DFT results

r²SCAN run on monoclinic Hf3Zn2Al4 [C2/m] finished: ε′(633 nm) = 5.4, imaginary part of the dielectric constant at a wavelength of 633 nm = 19
r²SCAN run on trigonal YNp2O6 [P-3m1] finished: Fermi-level density of states g(EF) in the presence of SOC = 0.75 per eV per atom
r²SCAN run on ZrOF2 [Pnna] finished: shear modulus μ = 10.7 GPa, E = 28.7 GPa, ν = 0.34, crystallographic density Dx = 3.36 g/cm3, B = 24.7 GPa, A^U = 1.7
r²SCAN run on tetragonal SrLa2Mg3 [P4/mmm] (remark: metallic, and in good metals electrons carry most of the heat) finished: electronic thermal conductivity κe at room temperature estimated using the Wiedemann-Franz law = 10 W/m·K, K/μ = 1.62, longitudinal wave speed cL = 3.79 km/s, shear wave velocity = 2.21 km/s, average sound velocity = 2.45 km/s, θD = 227 K, minimum phonon thermal conductivity = 0.44 W/m·K
r²SCAN run on orthorhombic Ca6In5 [Immm] finished: width of the energy range where the principal components of Re ε differ in sign = 0.00 eV, absorptive part ε2 of the interband dielectric function averaged from 800 to 2500 nm = 38
r²SCAN run on orthorhombic K2ZnGe2O6 [C222_1] finished: number of 3p electrons per potassium atom in filled states = 6.0, normalized first moment of the occupied K 3p projected density of states about the VBM = -11.57 eV, number of 3d electrons per zinc atom in filled states = 9.9, normalized first moment of the occupied Zn 3d projected density of states about the VBM = -3.70 eV, number of 4s electrons per germanium atom in filled states = 0.5, normalized first moment of the occupied Ge 4s projected density of states about the VBM = -6.97 eV
r²SCAN run on orthorhombic Cr5MnCo6 [Cmmm] finished: μ_Mn = 3.16 μ_B
r2SCAN+rVV10 run on monoclinic KSbS2 [P2/c] finished: shortest Sb–S bond length = 2.43 Å, shortest K–S bond length = 3.14 Å